r²SCAN + Boltzmann transport with a constant mean free path run on orthorhombic Ni₅Al₃ [#65], r2SCAN-relaxed structure, c < a < b (remark: not checked against measurements) finished: transverse orbital magnetoresistance Δρ/ρ (averaged over three axes, with field times mean free path at 100 T nm) = 1.3 %, transverse orbital magnetoresistance Δρ/ρ (averaged over three axes, with field times mean free path at 1000 T nm) = 32 %, longitudinal orbital magnetoresistance Δρ/ρ (averaged over three axes, with field times mean free path at 100 T nm) = 0.65 %, longitudinal orbital magnetoresistance Δρ/ρ (averaged over three axes, with field times mean free path at 1000 T nm) = 17 %
RPBE-D3//r²SCAN+rVV10 run on ZrCp(NMe2)3 adsorbed on amorphous SiO2 with 4.1 Si-CH3 per nm², associative (non-dissociative) adsorption at 0.69 nm⁻² (remark: not checked against measurements; one small patch, and a learned potential made the glass) finished: adsorption energy (negative if bound) = -0.86 eV
r²SCAN+rVV10 run on Cr(CO)₆ adsorbed on the amorphous HfO₂ surface carrying 6.7 OH per square nanometre, associative (non-dissociative) adsorption at 0.84 nm⁻² (remark: one small patch, and a learned potential made the glass) finished: deformation energy of the surface = 0.02 eV, deformation energy of the adsorbate = 0.02 eV, interaction energy of the deformed adsorbate and surface = -0.77 eV, nonlocal dispersion term of the adsorption energy = -0.50 eV
r2SCAN meta-GGA run on F-43m GaAs containing 8.1×10²⁰ cm⁻³ of Si_As defects (3.7% of As sites), neutral dopants in a periodic supercell, undoped r2SCAN lattice parameters (remark: not checked against measurements) finished: change from spin-orbit coupling in the Fermi level's depth in the band (undoped host with as many holes in rigid bands) = 0.097 eV